Simulation summary

## BiScO3 [Pnma], -1.5% uniaxial strain along [100]
SevenNet-l3i5 (machine-learned potential) results
strain energy: 1.599 meV atom⁻¹
uniaxial tensile stress (negative in compression): -2.538 GPa

## BaAl₂SnO₆ [R32, no. 155], external pressure of 3 GPa
PBE results
a: 5.379 Å
c-axis lattice parameter: 13.47 Å
calculated density: 5.994 g/cc
mean nearest-neighbour distance: 2.011 Å
distance from tin to the closest atom in its first coordination shell: 2.072 Å
longest Sn–neighbour distance in the first coordination sphere: 2.072 Å

## Ba₃Sn₂Te₇ [I4/mmm, no. 139]
revPBE+D3(BJ) results
remark: doubtful
electronic DOS in a window of about ±0.4 eV centered on the Fermi energy: 0.341 states/eV per atom

## CrFeCo₂N₄ [Cm, no. 8]
PBEsol results
electronic DOS in a window of about ±0.2 eV centered on the Fermi energy: 0.698 states/eV per atom

## SnZnSe₂ [P3m1, no. 156]
PET-OMat-S (machine-learned potential) results
minimum optical phonon frequency ω_min at the Γ point (imaginary modes negative): 21.92 cm-1

## GeSSe [P3m1, no. 156]
PBE+D3(BJ) results
elastic modulus C44: 11.03 GPa

## CoPtSi₂ [P4/mmm, no. 123]
r2SCAN results
remark: doubtful: it includes the strain energy of another functional's geometry
formation enthalpy: -0.16 eV/atom

## Hg2SeTe [R3m]
PET-OMat-S+D3(BJ) (machine-learned potential) results
elastic modulus C44: 11.37 GPa
isotropic Poisson ratio (VRH): 0.362
polycrystalline longitudinal sound velocity: 2.801 km s⁻¹
speed of sound (shear waves, polycrystal): 1.304 km s⁻¹
Debye temperature from elastic constants: 137.2 K